First-principles data

| Formula | Symmetry | Case | Theory | Remark | Result |
|---|---|---|---|---|---|
| gaseous SnBr | - | name: tin monobromide | binary-encounter-Bethe (BEB) theory on Hartree-Fock orbitals with an ωB97M-V threshold | not checked against measurements | total electron-impact ionization cross section at 8 eV 0.225 Å²; total electron-impact ionization cross section at 10 eV 0.749 Å²; total electron-impact ionization cross section at 12 eV 1.63 Å²; total electron-impact ionization cross section at 15 eV 3.39 Å²; total electron-impact ionization cross section at 20 eV 5.71 Å²; total electron-impact ionization cross section at 30 eV 8.03 Å² |
| interstitial H at the Σ9 (221)[1-10] symmetric tilt grain boundary in fluorite CoSi2 | - | with 2.36 solute atoms per square nanometre | r²SCAN + Landauer transport | this method missed its lab check on pure metals' clean boundaries; may not be converged | specific resistance added to the clean boundary's 0.14 fΩ m²; specific resistance 2.13 fΩ m²; mean electron reflection probability 63.3 %; Landauer conductance per area 0.2977 ×10¹⁵ S/m² |
| tantalum(III) nitride (TaN) | No. 187 | vacancy-mediated Ag diffusion, substituting for Ta, as a complex with a vacant Ta site | PBEsol on r²SCAN geometries | not checked against measurements; activation energies built on it missed their lab check | migration barrier (within the (001) plane) 3.14 eV; upper bound on the migration barrier (in all three dimensions) 4.44 eV; top of the highest hop in which the guest moves (above the lowest guest-vacancy pair) 1.71 eV |
| a-InGaZnO4 (cooling rate 270 K/ps) | - | Zn atom (bonded to 4 O; 3.57 Å from the defect) at an O vacancy holding one H (charge +1; as H on metal; the missing O was bonded to 1 In, 1 Ga and 1 Zn; nearest metals Ga at 2.0 Å, In at 2.1 Å, Zn at 2.7 Å, In at 3.1 Å and Ga at 3.4 Å) | LAK on r²SCAN geometries | such values missed their lab check; a learned potential made the glass; the sign means little, as η is near 1 | quadrupole coupling C_Q of ⁶⁷Zn 18.6 MHz |
| α-cristobalite SiO2(101) slab with a surface concentration of 4.9 F atoms per nm² | - | ligand transfer F* + HI → I* + HF, which hands I to a top Si atom (originally bonded to 3 O and 1 F), periodic surface cell, 1.63 nm² in area | transition-state theory on ωB97M-V//r²SCAN+rVV10 | r2SCAN+rVV10 missed its lab check on barriers | log10 of the rate of crossing the barrier in s⁻¹ (from the gas at 1 Torr, per free site, 150 °C) -19.8; log10 of the rate of crossing the barrier in s⁻¹ (from the gas at 1 Torr, per free site, 250 °C) -15.5; log10 of the rate of crossing the barrier in s⁻¹ (from the gas at 1 Torr, per free site, 350 °C) -12.6; log10 of the rate constant of crossing the barrier in s⁻¹ (from the adsorbed state, 150 °C) -13.1; log10 of the rate constant of crossing the barrier in s⁻¹ (from the adsorbed state, 250 °C) -8.4; log10 of the rate constant of crossing the barrier in s⁻¹ (from the adsorbed state, 350 °C) -5.2 |
| a-SiOC (9 at.% C, H-free, Si42C10O64 supercell) | - | reaction Si-C + H2 → Si-H + H-C of one molecule with one Si-C bond, for a single site chosen for its low-energy transition state, bond length 2.05 Å, the Si under attack bound to 2 O and 2 C and the departing C to 4 Si, Si–C–Si angles to the bond 100°, 101° and 113° | rev-vdW-DF2 on r²SCAN+rVV10 geometries | not checked against measurements; the glass is a bond-switching model | energy of the molecule beside the bond before it reacts (relative to the free gas and the empty glass) -0.14 eV |
| amorphous In-Ga mixed oxide with a molar In-to-Ga ratio of 2:1 | - | In atom (bonded to 6 O; 3.45 Å from the defect) at interstitial H (charge +1; as a hydroxyl; nearest metals In at 2.6 Å, In at 2.6 Å, In at 2.9 Å, In at 3.2 Å and Ga at 3.4 Å) | r²SCAN | not checked against measurements; a learned potential made the glass; without the cell's charged background, about 0.2 eV higher per unit of positive charge; with the core hole its sign may differ | initial-state In 1s binding-energy shift (relative to its element's mean in the defect-free film) -0.28 eV; initial-state In 1s binding-energy shift (relative to the same atom without the defect) 0.05 eV |
| BaSb3 | No. 12 | r2SCAN-relaxed structure, c < b < a | HSE06 + Boltzmann transport with a constant mean free path | the same calculation in r2SCAN missed its lab check; without dispersion, so weakly bound layers or chains may lie too far apart; its Fermi surface is small, so slight doping could change this greatly; the mean Hall coefficient's sign depends on the scattering that is assumed; so anisotropic that a polycrystal's value can lie far from the mean | apparent carrier density from the size of the mean Hall coefficient at 295 K 0.193 ×10²² cm⁻³; Hall mobility at 295 K per nm of mean free path 1.76 cm²/(V s) |